{"compound": "CsLi3S2", "space_group": "#164", "system": "substitutional As on the S site, 1/12 substitution", "method": "DFT-r2SCAN", "mean distance from the doped site to its 3 nearest neighbours [Å]": 2.470}